DFT results

1. Si-terminated fluorite CoSi2(111) / 7 atomic planes of Ta-terminated rock-salt TaN(111) / Si-terminated fluorite CoSi2(111) junction, stack listed bottom to top, 9:13:9 surface unit cells, maximum strain 0.4%, twist between close-packed rows of successive crystals 14° then 14°, leads aligned: DFT-r2SCAN (remark: this method missed its lab check; an idealized interface; a lower structure may exist) W_adh of the upper CoSi2 on TaN 3.40 J/m^2
2. beta-silicon nitride, titanium substitutional on silicon, uncharged defects at 1E20/cm3, mean over crystal directions: r2SCAN + T-matrix and Boltzmann transport (remark: this method missed its lab check; this method makes the pure crystal's conductivity far too high) κph at T = 200 K 158 W/mK, κph at T = 400 K 82.1 W/mK, κph at T = 600 K 56.8 W/mK
3. a free-standing (010) film of 6 cation layers cut from polar orthorhombic (Pca21) ZrO2, polar axis c, 1×2 cell, bare: r2SCAN+rVV10 (remark: not checked against measurements) cation interlayer distance d_1,2, counted from the higher-vacuum-level face 2.535 Å, cation interlayer distance d_2,3, counted from the higher-vacuum-level face 2.597 Å, cation interlayer distance d_3,4, counted from the higher-vacuum-level face 2.448 Å, cation interlayer distance d_4,5, counted from the higher-vacuum-level face 2.704 Å, cation interlayer distance d_5,6, counted from the higher-vacuum-level face 2.285 Å
4. CuAu-ordered AlGaAs2, rhodium substitutional on gallium, ordered phase of the alloy: r2SCAN with HSE06 band edges (remark: less sure for a partly filled d or f shell) ε(1+/0) − Ev 0.56 eV, Ec − ε(1+/0) 1.29 eV, ε(0/1-) − Ev 0.93 eV, Ec − ε(0/1-) 0.92 eV
5. W (space group Im-3m), interstitial Cl: RPBE (remark: not checked against measurements; may not be converged with the cell's size) site energy of Cl relative to its most favourable site, E_f − E_f,min 3.68 eV
6. amorphous multicomponent oxide with In, Ga and Zn cations in a mole ratio of 2:1:1, O atom (bonded to 2 In and 2 Zn; 3.13 Å from the defect) at an O vacancy holding two H (charge 0; as two H on metals; the missing O was bonded to 2 In and 2 Zn; nearest metals Zn at 2.0 Å, In at 2.1 Å, In at 2.2 Å, Zn at 2.5 Å and Zn at 3.4 Å): DFT-r2SCAN (remark: not checked against measurements; a learned potential made the glass; with the core hole its sign may differ) ΔEB(O 1s, initial state) with respect to the pristine-film O average 0.38 eV, initial-state O 1s core-level binding energy shift relative to the same atom in the defect-free structure 0.29 eV
7. InGaZnO4 in a low-density amorphous state at 5.53 g/cm³, O atom (neighbours In at 2.07 Å (which has 5 O), In at 2.13 Å (6 O), In at 2.18 Å (6 O); 2.93 Å from the defect) at an O vacancy (charge +1; the missing O was bonded to 3 In and 1 Ga; nearest metals Ga at 1.8 Å, In at 2.3 Å, In at 2.5 Å, In at 2.7 Å and Ga at 3.3 Å): HSE06 on r2SCAN geometries (remark: a learned potential made the glass; this form is never the stable one in HSE06) local s spin magnetization inside the PAW sphere 0.008 electrons, spin-up minus spin-down p occupancy of the atom's PAW sphere 0.048 electrons
8. GaN (P63mc) with Ge on 6.25% of the Ga sites (2.7×10²¹ cm⁻³), periodic array of neutral dopants, at the undoped r2SCAN lattice, no spin-orbit coupling: DFT-r2SCAN (remark: not checked against measurements; the Fermi level is uncertain) EF − EC 1.873 eV
9. clean Cu(111), RuO4 adsorbed on a full inhibitor layer of methanethiol (bound by MeSH → CH3S* + ½ H2; 6.1 per nm²), less one molecule per cell,, slab cell with a surface area of 1.48 nm²: transition-state theory on rev-vdW-DF2//r2SCAN+rVV10 (remark: not checked against measurements; the inhibitors move aside, over an unknown barrier; with estimated vibrations) activation energy for molecular desorption from the Arrhenius equation at 250 °C 2.23 eV, common logarithm of k_des in s⁻¹ for the molecularly adsorbed species leaving intact at 150 °C -9.6, common logarithm of k_des in s⁻¹ for the molecularly adsorbed species leaving intact at 250 °C -4.5, common logarithm of k_des in s⁻¹ for the molecularly adsorbed species leaving intact at 350 °C -1.1
10. vacuum-separated HfO2 (111) slab containing 2 cation planes and constructed from the non-centrosymmetric orthorhombic structure (space group Pca2_1), polar c axis, 4 O replaced by 2 F apiece on each surface per 45 Å² cell, faces labeled by the as-cut polarization: r2SCAN+rVV10 (remark: not checked against measurements; the film left that phase as it relaxed, and what it became depends on the search; the phase may yet survive in DFT) mean M–(μ_3-O) bond distance on the face with positive bound charge 2.09 Å, ⟨q_Bader⟩ of O_3c at the positive polar surface -1.28 e
11. gaseous SnCl2I2⁺, doublet, cation of: dichlorodiiodotin: ωB97X-D3(BJ) Hirshfeld charge of the tin atom 0.54 e, charge on each chlorine atom by Hirshfeld partitioning -0.04 e, charge on each iodine atom by Hirshfeld partitioning 0.27 e, spin population (Hirshfeld) of the tin atom 0.01, per-atom Cl Hirshfeld spin population 0.00, per-atom I Hirshfeld spin population 0.50
12. O diffusion along the coincidence interface of Cu(111) with bcc Ta(110), matched at 14:10 surface cells, rotated by 10.2°, Ta strained by 3.1% and -2.7%: DFT-r2SCAN (remark: this method missed its lab check; an idealized interface) ΔE_seg (reference: most stable solute site in bulk Cu, negative = segregation favored) -4.23 eV